r2SCAN predicts that CuInSiTe$_4$ [No. 82] has a bulk modulus B$_0$ of 32 GPa.
PET-OMat-S (machine-learned potential) gives W3Ru4Ti [I4/mmm] (on the lattice of Nb3Ru4Ti) an elastic modulus C$_{44}$ of 99.01 GPa, a Poisson's ratio (Voigt–Reuss–Hill average) of 0.357, a longitudinal sound velocity v$_l$ (polycrystalline) of 4.773 km s⁻¹, an isotropic aggregate V$_S$ of 2.252 km s⁻¹ and a θ$_D$ from elastic constants of 300.9 K.
rMS-RPBEl predicts that Sc$_2$FeVO$_6$ [No. 146] (-1.6% biaxial strain in the (0001) plane) has a calculated band gap of 0.00 eV.
MACE-MPA-0 (machine-learned potential) gives Rh$_2$Co$_3$ [No. 139] a cell volume per atom of 12.4 Å³ per atom.
PBEsol predicts that MgP$_2$ [No. 64] has a θ$_D$ from elastic constants of 500.3 K and a harmonic average of the effective mass of holes over crystal directions of 2.114 m0.
OFR2 gives MgY$_2$Ni$_4$Si$_3$ [No. 115] a density of states N(E) averaged over approximately E$_F$ ± 0.2 eV of 0.602 states/eV per atom.
r2SCAN predicts that Sc$_4$AsTeSe$_3$ [No. 2] (P-1 order with 39% unlike pairs) has a density ρ of 4.856 g/cm³, a mean NN distance of 2.676 Å, a lattice constant a of 6.729 Å, a lattice parameter b of 6.773 Å and a lattice constant c of 10.40 Å.
HSE06+D3(BJ) gives Nb3VS8 [P-6m2] a magnetic moment per atom of 0.32 μB/atom.
HSE06 predicts that CaPbMo$_2$O$_8$ [No. 82] (remark: doubtful: it includes the strain energy of another functional's geometry) has an enthalpy of formation of -2.19 eV atom⁻¹.
r2SCAN gives Lu2ZnSi [P4/mmm] an average Fermi velocity of 4.933 10⁵ m/s.
HSE06 gives WCu7 [Fm-3m] (on the lattice of WCo7) a density of states N(E) averaged over approximately E$_F$ ± 0.2 eV of 0.255 states/eV per atom, a spin polarisation of the electronic states near the Fermi level of 23.39 % and a maximum site-projected spin moment of 1.827 μ_B.
PET-OMAD-S+D3(BJ) (machine-learned potential) gives In$_2$GaAl$_2$BAs$_6$ [No. 1] (P1 order with 60% unlike pairs) a cell volume per atom of 22.0 Å³ per atom.
r2SCAN predicts that FeCo$_3$Ni$_4$ [No. 71] (-0.8% biaxial strain in the (100) plane) has a longest Co–X distance (X = first-shell neighbor) of 2.498 Å and a strain along the (100) plane normal of 0.995 %.
r2SCAN gives Si2Te5 [C2/m] an enthalpy of formation of 0.10 eV atom⁻¹.
SOGGA gives Ba4ZrAgO8 [Cmmm] (remark: doubtful: it includes the strain energy of another functional's geometry) an enthalpy of formation of -2.38 eV atom⁻¹.
r2SCAN gives Nb$_5$Ir$_4$Pd [No. 123] (+1% uniaxial strain along [001]) a density of states N(E) averaged over approximately E$_F$ ± 0.2 eV of 0.788 states/eV per atom, a strain-induced change in total energy of 1.472 meV/atom and a σ (uniaxial, tension positive) of 3.234 GPa.
HSE06 predicts that BaZrTi$_2$O$_7$ [No. 5] (remark: doubtful) has a harmonic average of the effective mass of holes over crystal directions of 3.178 m0.
r2SCAN gives Zr$_4$MoN$_4$ [No. 87] an enthalpy of formation of -1.63 eV atom⁻¹.
HSE06 gives lead monoselenide [No. 160] a calculated band gap of 1.86 eV. Experiment gives PbSe (cubic, Fm-3m) a band gap of 0.28 eV.
BEEF-vdW predicts that Bi$_2$TeO$_6$ [No. 41] (+1.5% biaxial strain in the (001) plane, other dimensions held) has a calculated minimum direct band gap of 1.473 eV.
AM05 predicts that TeSe [F-43m] has an enthalpy of formation of 0.46 eV atom⁻¹.
r2SCAN predicts that Co$_3$AsO$_8$ [No. 166] (at 5 GPa) has a spin polarisation of the electronic states near the Fermi level of -74.33 % and a maximum site-projected spin moment of 0.496 μ_B.
HSE06 predicts that TaIr$_3$Al$_2$ [No. 123] has a lowest Γ-point phonon frequency excluding acoustic modes (imaginary reported as negative) of 89.22 1/cm.
r²SCAN+rVV10 predicts that Mg$_3$La$_3$CoPd$_2$ [No. 189] has an enthalpy of formation of -0.38 eV atom⁻¹.